formula & symmetry & system & method & remark & result \\
\hline
MnCo3(100) surface & #139 & 6.9 Å thick film & HSE & doubtful: it includes the strain energy of another functional's geometry & surface energy 1.3 J/m2 \\
MgYSc4Se8 & #160 & substitutional chlorine impurity at the selenium site (next to 1 Mg and 3 Sc), substitution level 1/16 & r²SCAN & - & lattice constant a 7.962 Å; lattice constant c 19.74 Å; mean distance from the doped site to its 4 nearest neighbours 2.790 Å; change in volume per atom -0.200 % \\
Pt3In(0001) surface & #194 & 9.2 Å thick film & GGA-PBEsol & - & surface energy 1.6 J/m2 \\
MgCd4SeTe4 & #8 & - & mBJ & - & calculated widest gap near the Fermi level 1.580 eV; calculated gap between filled and empty levels 1.580 eV \\
Co2PdNi6 & #12 & - & SevenNet-l3i5 (machine-learned potential) & - & energy of formation 0.0 eV/atom \\
zinc-blende ZnTe & - & substitutional zirconium impurity at the zinc site, substitution level 1/16 & BEEF-vdW & - & substitution energy 1.2 eV \\
TaNbNi2Al4 & Cm & (010) surface, 7.5 Å film & r²SCAN & - & density of states within about 0.2 eV of the Fermi level 0.658 states/eV per atom \\
ZrSn4S6Se4 & #156 & substitutional nitrogen impurity at the sulfur site (site 4 of 6), substitution level 1/18 & r²SCAN+rVV10 & doubtful: it includes the strain energy of another functional's geometry & substitution energy 3.0 eV \\